Calculated properties

Task: estimate the harmonic transition-state theory on optB88-vdW//rev-vdW-DF2 result for the reaction MoHCp(CO)3* + H* → MoH(CO)3* + CpH* on Mo(110) (remark: the same calculation in rev-vdW-DF2 missed its lab check on barriers; only an estimate, as no saddle converged; further bonds break past the saddle).
Answer: log10 of the forward rate constant in s⁻¹ (200 °C, per site at unit coverages) -23.1, log10 of the forward rate constant in s⁻¹ (300 °C, per site at unit coverages) -16.6, log10 of the forward rate constant in s⁻¹ (400 °C, per site at unit coverages) -12.1 and log10 of the backward rate constant in s⁻¹ (300 °C, per site at unit coverages) -12.0

Q: What does harmonic transition-state theory on rev-vdW-DF2 give for CCHCCCH(C)O* → CCHCC* + CCHO* on Ru(101̄5) (remark: this method missed its lab check on barriers)?
A: The log10 of the forward rate constant in s⁻¹ (200 °C) is 8.6, the log10 of the forward rate constant in s⁻¹ (300 °C) is 9.5, the log10 of the forward rate constant in s⁻¹ (400 °C) is 10.1 and the log10 of the backward rate constant in s⁻¹ (300 °C, per site at unit coverages) is -1.1.